crystal  space group  system  method  remark  result
orthorhombic CoLa2Se  Cmcm, #63  -  r2SCAN with spin–orbit coupling  -  magnetocrystalline anisotropy K 0.22 MJ/m³; E_MCA 0.15 meV per magnetic atom
BaYMnSe4  P-1  -  r2SCAN+rVV10 shifted to the HSE06 gap  -  n(589 nm) 2.26
cubic MnTlCs2Cl6  Fm-3m, #225  -  r²SCAN  -  asymptotic Curie temperature 146 K
monoclinic arsenic selenide  C2/m, #12  As vacancy (VAs), 4i Wyckoff site with reduced coordinates (0.12, 0, 0.43)  HSE  further charges may be stable  E(+/3-) - E_VBM 0.55 eV; E_CBM - E(+/3-) 0.46 eV
Zr4Ir2In5  P2/m  -  r²SCAN  -  electric field gradient Vzz at Ir 32.5 ×10²¹ V/m²; iridium electric field gradient (EFG) asymmetry parameter 0.43; magnitude of the Ir quadrupole coupling constant 641 MHz; highest Ir NQR frequency 330 MHz
tetragonal AuAg3Ca  I4mm, #107  -  r²SCAN  -  magnitude of the Au quadrupole coupling constant 394 MHz; highest Au NQR frequency 197 MHz
tetragonal Ga2Rh4FeCr  P4/mmm, #123  -  r2SCAN with spin–orbit coupling  -  mL(Cr) with spins along the c direction 0.029 Bohr magnetons; mL(Fe) with spins along the c direction 0.057 Bohr magnetons; mL(Rh) with spins along the c direction 0.007 Bohr magnetons; orbital moment per Cr atom (M ∥ a) 0.011 Bohr magnetons; orbital moment per Fe atom (M ∥ a) 0.059 Bohr magnetons; orbital moment per Rh atom (M ∥ a) 0.010 Bohr magnetons
ilmenite sodium bismuthate  R-3, #148  valence-band holes  HSE06 with spin–orbit coupling  The holes are so heavy that they may hop rather than move in bands, which the calculation assumes  S at carrier concentration 1e+18 cm⁻³ and T = 300 K 836 μV/K; S at carrier concentration 1e+19 cm⁻³ and T = 300 K 637 μV/K; S at carrier concentration 1e+20 cm⁻³ and T = 300 K 439 μV/K; S at carrier concentration 1e+21 cm⁻³ and T = 300 K 240 μV/K
rhombohedral CuK5Sb2  R-3m, #166  -  r2SCAN with spin–orbit coupling  The undoped crystal's own electrons and holes change the coefficient by 10 μV/K or more up to 10¹⁸ per cm³ at 900 K, and the second set's often at heavier doping and lower temperature too. Those values hang on the gap, and on giving electrons and holes the same relaxation time. r2SCAN usually makes a gap too narrow. HSE06 gives these bands a gap of 1.34 eV  600 K conductivity-to-relaxation-time ratio (undoped) 3.3e-05 ×10¹⁸ per Ω m s
orthorhombic Rh3Ni2Fe  Cmmm, #65  -  r2SCAN with spin–orbit coupling  -  mL(Fe) with spins along the c direction 0.055 Bohr magnetons; orbital moment per Fe atom (M ∥ a) 0.064 Bohr magnetons
Ti2FeCoRh2Al2  P-4m2  -  r2SCAN with spin–orbit coupling  -  mL(Co) with spins along the c direction 0.037 Bohr magnetons; orbital moment per Co atom (M ∥ a) 0.036 Bohr magnetons
orthorhombic Nb3AgO8  Ibam, #72  O vacancy (VO), 8j, frac. coords. 0.11 0.57 0, atomic μ fixed by the host's decomposition phases  r2SCAN with HSE06 band edges  -  defect formation energy of the +2 charge state for EF at the valence band edge -1.82 eV
orthorhombic Ba6SeS4  Cmcm, #63  -  r2SCAN+rVV10  -  formation energy from the elements -2.15 eV atom⁻¹
tetragonal V4SrFr2O12  P4/mmm, #123  temperature: 300 K  r2SCAN+U  -  Λ_median of heat-carrying phonons 2.8 nm; median phonon lifetime (heat-carrying modes) 1.5 ps
CoCu  P-3m1  -  r2SCAN with spin–orbit coupling  -  magnetocrystalline anisotropy K -0.39 MJ/m³; E_MCA -0.054 meV per magnetic atom
hexagonal Au2Pd3Mg  P-62m, #189  -  r²SCAN  -  palladium electric field gradient (EFG) asymmetry parameter 0.12